1. bare (110)-oriented molybdenum surface, surface Mo atom (bonded to H and 10 Mo, and to C of the adsorbate; level with the adsorbate-free surface's top heavy atom) beside intact adsorbed MeCHO, coverage 0.89 × 10¹⁴ cm⁻²: r²SCAN on r²SCAN+rVV10 geometries Mo Bader charge (ground state) 0.12 e, net Bader charge of the core-ionized molybdenum atom, core-hole charge included -0.31 e